DFT results

Crystal & Symmetry & Case & Method & Remark & Result \\
\hline
corundum (Al$_{2}$O$_{3}$) & - & Ce$_{\mathrm{Al}}$ center, with the pure elements as reservoirs & rev-vdW-DF2 with HSE06 band edges & not checked against measurements & formation energy ΔE$_{f}$ with the Fermi level at the center of the bandgap 3.19 eV; stable charge state q at midgap E$_{F}$ 1 e \\
2H-MoS$_{2}$ & - & Pt$_{\mathrm{i}}$ center, with the pure elements as reservoirs & rev-vdW-DF2 with HSE06 band edges & a lower state may be missing; not checked against measurements & formation energy ΔE$_{f}$ with the Fermi level at the center of the bandgap 1.82 eV; stable charge state q at midgap E$_{F}$ 0.00 e \\
α-Ga$_{2}$O$_{3}$ & - & Pd$_{\mathrm{Ga}}$ center, with the pure elements as reservoirs & r2SCAN with HSE06 band edges & not checked against measurements & formation energy ΔE$_{f}$ with the Fermi level at the center of the bandgap 4.29 eV; stable charge state q at midgap E$_{F}$ 1 e \\
zinc-blende GaSb & F$\bar{4}$3m & Zr$_{\mathrm{Ga}}$ center, with the pure elements as reservoirs & rev-vdW-DF2 with HSE06 band edges & an unsure finite-size correction; not checked against measurements & formation energy ΔE$_{f}$ with the Fermi level at the center of the bandgap 1.05 eV; stable charge state q at midgap E$_{F}$ 1 e \\
tetragonal O$_{3}$PbTi & P4mm & Sn$_{\mathrm{Pb}}$ center, with the pure elements as reservoirs & HSE06 & not checked against measurements & formation energy ΔE$_{f}$ with the Fermi level at the center of the bandgap 0.18 eV; stable charge state q at midgap E$_{F}$ 0.00 e; formation energy in the +2 charge state with the Fermi level at the valence band maximum -1.85 eV; formation energy in the 0 charge state with the Fermi level at the valence band maximum 0.18 eV \\
3C-CSi & - & Sn$_{\mathrm{Si}}$ center, with the pure elements as reservoirs & HSE06 & not checked against measurements & formation energy ΔE$_{f}$ with the Fermi level at the center of the bandgap 3.00 eV; stable charge state q at midgap E$_{F}$ 0.00 e; formation energy in the 0 charge state with the Fermi level at the valence band maximum 3.00 eV \\
zinc-blende TeZn & - & Y$_{\mathrm{Zn}}$ center, with the pure elements as reservoirs & r2SCAN+rVV10 with HSE06 band edges & not checked against measurements & formation energy ΔE$_{f}$ with the Fermi level at the center of the bandgap -0.90 eV; stable charge state q at midgap E$_{F}$ 1 e \\
trigonal Te & - & Se$_{\mathrm{Te}}$ center, with the pure elements as reservoirs & rev-vdW-DF2 with HSE06 band edges & an unsure finite-size correction; not checked against measurements & formation energy ΔE$_{f}$ with the Fermi level at the center of the bandgap 0.04 eV; stable charge state q at midgap E$_{F}$ 0.00 e \\